Computed values

Task: estimate the AK13 result for C17H22B10 (P-1, no. 2) (pressure: 0.5 GPa) (remark: doubtful).
Answer: hole mass (harmonic mean over directions) 7.749 m_e

Task: estimate the DFT (PBEsol) result for Ag6AsPS8 (Pm, no. 6) (fixed Ag6AsPSe8 cell).
Answer: hole mass (harmonic mean over directions) 0.936 m_e